Calculated properties

Y/Nb co-substituted Pca2₁ HfO2 (Y on 6.25% of cation sites, Nb on 6.25% of cation sites), relaxed lattice parameters and positions (zero stress), one Hf28Y2Nb2O64 SQS, no configurational averaging; r2SCAN (remark: not checked against measurements); average ion-clamped dielectric constant ε∞ 4.79
tetragonal (P42/nmc) ZrO2 with Sc on 6.25% of the cation sites and compensating vacancies on 1.56% of the O sites, clamped to the polar phase's (001) plane at -1% biaxial strain, in its own lowest orientation, one quasi-random Zr30Sc2O63 cell; r²SCAN+rVV10 (remark: not checked against measurements); average ion-clamped dielectric constant ε∞ 5.06
Y,Gd-codoped t-Hf0.5Zr0.5O2 (P42/nmc) with 3.12% Y and 3.12% Gd on the cation sublattice and 1.56% of O sites vacant for charge compensation, relaxed lattice parameters and positions (zero stress), one Hf15Zr15YGdO63 SQS, no configurational averaging; r2SCAN (remark: not checked against measurements); average ion-clamped dielectric constant ε∞ 4.86
La/Nb co-substituted Pca2₁ ZrO2 (La on 6.25% of cation sites, Nb on 6.25% of cation sites), relaxed lattice parameters and positions (zero stress), one Zr28La2Nb2O64 SQS, no configurational averaging; HSE06 (remark: not checked against measurements); average ion-clamped dielectric constant ε∞ 4.72
polar orthorhombic (Pca21) HfO2 with Y on 6.25% of the cation sites and Ta on 6.25% of the cation sites, stress-free, one quasi-random Hf28Y2Ta2O64 cell; PBEsol (remark: not checked against measurements); average ion-clamped dielectric constant ε∞ 5.17
monoclinic (P21/c) HfO2 with La on 12.5% of the cation sites and compensating vacancies on 3.12% of the O sites, with the dopants clustered on neighbouring sites, Hf28La4O62 supercell, cell shape and volume relaxed to zero stress; HSE06 (remark: not checked against measurements; the monoclinic phase is strongly distorted); average ion-clamped dielectric constant ε∞ 4.21
Fe-doped polar orthorhombic Hf0.5Zr0.5O2 (Pca2₁) with Fe on 6.25% of cation sites and charge-compensating vacancies on 1.56% of O sites, relaxed lattice parameters and positions (zero stress), one Hf15Zr15Fe2O63 SQS, no configurational averaging; HSE06 (remark: not checked against measurements); average ion-clamped dielectric constant ε∞ 4.57
Al-doped polar orthorhombic ZrO2 (Pca2₁) with Al on 6.25% of cation sites and charge-compensating vacancies on 1.56% of O sites, relaxed lattice parameters and positions (zero stress), one Zr30Al2O63 SQS, no configurational averaging; HSE06 (remark: not checked against measurements); average ion-clamped dielectric constant ε∞ 4.58